* Mn2Fe3Ga (P-3m1): r2SCAN bulk modulus 119 GPa
* CsAlTe2 (C2/c): r2SCAN+rVV10 bulk modulus 14 GPa
* Ti2Mo3Mn6In (Immm): r2SCAN bulk modulus 109 GPa
* Hg2Cd3SeS4 (I-4m2): r2SCAN+rVV10 bulk modulus 59 GPa
* Ti4CoC2 (Cmcm): r2SCAN bulk modulus 192 GPa
* LiBaSr2Sc2GaAs2O5 (Imma): r2SCAN bulk modulus 83 GPa
* Cs2PtH6 (Fm-3m): r2SCAN bulk modulus 14 GPa
* FeRuSi (P-62m): r2SCAN bulk modulus 209 GPa